NbLi3S4 in Pmn2_1 was studied in DFT-r2SCAN, where its density equals 2.81 g/cm^3, its decomposition energy (negative if stable) equals 67 meV per atom and its atomisation energy per atom equals 4.16 eV/atom. Measurements on NbLi3S4 (rock salt) find a density of 2.92 g/cm³ (powder, mechanochemically prepared, may contain amorphous phase, gas pycnometry).
Cs2Co2O5 in I213 was studied in r2SCAN+U, where its density equals 4.27 g/cm^3 and its decomposition energy (negative if stable) equals 106 meV per atom.
CsBiIn2O6 in P63/m was studied in DFT-r2SCAN, where its density equals 5.52 g/cm^3, its decomposition energy (negative if stable) equals 17 meV per atom and its atomisation energy per atom equals 4.01 eV/atom.
Within r2SCAN+U, Mn3Fe2Ti3O12 in P1 is found to have a density of 4.75 g/cm^3.
calcium azide in Fddd was studied in r2SCAN+rVV10, where its density equals 2.28 g/cm^3, its decomposition energy (negative if stable) equals 65 meV per atom and its atomisation energy per atom equals 4.69 eV/atom. In the lab, it shows a density of 2.2 g/cm³.
CuNa2As in Cmcm was studied in r2SCAN+rVV10, where its density equals 3.76 g/cm^3, its decomposition energy (negative if stable) equals -28 meV per atom and its atomisation energy per atom equals 2.81 eV/atom.
PtPd2Y in P4_2/mmc was studied in DFT-r2SCAN, where its density equals 12.00 g/cm^3, its decomposition energy (negative if stable) equals -1 meV per atom, its atomisation energy per atom equals 5.45 eV/atom and its N(E_F) equals 0.53 per eV per atom.
KCrSn2O6 in P63/mcm was studied in DFT-r2SCAN, where its density equals 4.34 g/cm^3, its decomposition energy (negative if stable) equals 34 meV per atom and its atomisation energy per atom equals 4.78 eV/atom.
Within DFT-r2SCAN, RuNiBa2O6 in Fm-3m is found to have a density of 6.88 g/cm^3, a decomposition energy (negative if stable) of 61 meV per atom, an atomisation energy per atom of 5.20 eV/atom and a N(E_F) of 0.69 per eV per atom.
InHgBa in Imm2 was studied in DFT-r2SCAN, where its density equals 7.81 g/cm^3, its atomisation energy per atom equals 2.26 eV/atom and its N(E_F) equals 0.427 per eV per atom.
Li2IrF6 in P-31m was studied in DFT-r2SCAN, where its density equals 5.69 g/cm^3, its decomposition energy (negative if stable) equals 8 meV per atom and its atomisation energy per atom equals 4.12 eV/atom.
Within r2SCAN+rVV10, fluorite-type strontium bromide is found to have a density of 4.14 g/cm^3, a decomposition energy (negative if stable) of 19 meV per atom and an atomisation energy per atom of 4.04 eV/atom. Experiment gives SrBr2 (P4/n) a density of 4.22 g/cm³ (288 to 298 K) and a cohesive energy of 271.8 kcal/mol (298 K).
YRhSi in P4/nmm was studied in r2SCAN+rVV10, where its density equals 6.54 g/cm^3, its atomisation energy per atom equals 6.06 eV/atom and its N(E_F) equals 0.418 per eV per atom.
Within DFT-r2SCAN, GaAg4Tm in P6_3mc is found to have a density of 10.03 g/cm^3 and a N(E_F) of 0.131 per eV per atom.
Within r2SCAN+U, MoCa3O5 in P1 is found to have a density of 3.90 g/cm^3.
double perovskite Ca2FeOsO6 in P21/c was studied in r2SCAN+U, where its density equals 6.16 g/cm^3 and its decomposition energy (negative if stable) equals -37 meV per atom.